First-principles data

Crystal; Space group; Functional; Calculated band gap [eV]
Sc3Ir2Cu; P4/mmm, tetragonal; HSE06; 0.00